| Formula | Case | Method | Remark | Energy barrier measured from the isolated adsorbed reactants [eV] |
|---|---|---|---|---|
| step in which adsorbed CHCHCCHCHCHCC and adsorbed O react to give adsorbed CHCHCCCHCHCC and adsorbed OH on Rh(100) | - | optB88-vdW//rev-vdW-DF2 | the same calculation in rev-vdW-DF2 missed its lab check | 1.40 |
| reaction Ru(cod)(CO)3* + O* → Ru(cyclo[CCH2CH2CHCHCH2CH2CH])(CO)3* + OH* on Ru(0001) precovered with 7.5 O per nm² | 1.59 nm² cell, cod: 1,5-cyclooctadiene | optB88-vdW//rev-vdW-DF2 | the same calculation in rev-vdW-DF2 missed its lab check on clean surfaces' barriers; a ligand is bound by another atom than usual | 1.80 |
| reaction Ir(EtCp)* + O* → Ir* + cyclo[C(CH2CH3)(O)CHCHCHCH]* on Ir(100) | - | optB88-vdW//rev-vdW-DF2 | the same calculation in rev-vdW-DF2 missed its lab check; only an estimate, as no saddle converged | 2.71 |
| reaction of adsorbed MoOCl4 with adsorbed B to give adsorbed MoOCl3 and adsorbed BCl on Mo(321) pre-covered with 16.2 B atoms per nm² | simulation cell of 1.11 nm² in the surface plane | rev-vdW-DF2 | this method missed its lab check on clean surfaces' barriers; it may split as it lands; the surface itself rearranges; the search may have missed a lower arrangement of the layer | 1.47 |
| reaction H2O* + Cl* → HCl* + OH* on Al-terminated D023-ZrAl3(110) | - | RPBE//rev-vdW-DF2 | - | 0.84 |
| the reaction NiCl2* + H* → NiCl* + HCl* on Ni(111) | - | r2SCAN+rVV10//rev-vdW-DF2 | the same calculation in rev-vdW-DF2 missed its lab check; the saddle is only one stage's, and another may be higher; DFT didn't follow the whole path | 2.10 |
| reaction Ti(CH3)2Cp2* + H* → Ti(CH3)2(Cp)* + CpH* on Si-terminated C54-TiSi2(111) precovered with 13.2 H per nm² | simulation cell of 1.82 nm² in the surface plane | optB88-vdW//rev-vdW-DF2 | the same calculation in rev-vdW-DF2 missed its lab check on clean surfaces' barriers; the surface itself rearranges; the layer rearranges into a lower form than its reference; the layer has a lower arrangement that the search missed; the search may have missed a lower arrangement of the layer; may include a further rebuilding of the surface; only an estimate, as no saddle converged | 1.68 |